CePd6O8 in Cmmm by HSE06 → calculated least direct gap 0.68 eV